Simulation summary

Q: What does r2SCAN on HSE06 geometries give for interstitial H in diamond cubic Si (Fd-3m) (charge 0, spin 1/2, about D3d symmetry, nucleus: Si with 4 Si at 2.36 Å, 6.64 Å from the atom with the most spin, mean of 2 alike) (remark: this charge is never the stable one; probably depends on the cell's size)?
A: The N↑ − N↓ in the atom's Voronoi cell is 0.001 electrons.

Task: estimate the PBEsol on HSE06 geometries result for B on Hf's site in monoclinic HfO2 (P21/c) (charge +1, spin 1, about C1 symmetry, nucleus: Hf with 7 O at 2.03 to 2.20 Å, 4.39 Å from the atom with the most spin) (remark: a lower, rearranged state exists).
Answer: N↑ − N↓ in the atom's Voronoi cell -0.011 electrons

Task: estimate the r2SCAN on HSE06 geometries result for O substituting for C next to P substituting for Si in 4H-carborundum (P63mc) (4H polytype, charge +2, spin 1/2, on the hexagonal site of C and the quasi-cubic site of Si, about Cs symmetry, nucleus: P with 3 C at 1.78 to 1.79 Å, part of the defect and with the most spin).
Answer: N↑ − N↓ in the atom's Voronoi cell 0.499 electrons

Q: What does r2SCAN on HSE06 geometries give for As substituting for Si next to interstitial F in α-quartz silicon(IV) oxide (P3221) (charge -1, spin 1/2, about C1 symmetry, nucleus: Si with 4 O at 1.59 to 1.63 Å, 3.04 Å from the atom with the most spin) (remark: this charge is never the stable one)?
A: The N↑ − N↓ in the atom's Voronoi cell is 0.001 electrons.

Task: estimate the DD-PBE0 on HSE06 geometries result for interstitial Ti in β-trisilicon tetranitride (P63/m) (charge 0, spin 1, about Ci symmetry, nucleus: Si with 4 N at 1.72 to 1.75 Å, 2.8 Å from the atom with the most spin, mean of 2 alike) (remark: this charge is never the stable one).
Answer: N↑ − N↓ in the atom's Voronoi cell 0.027 electrons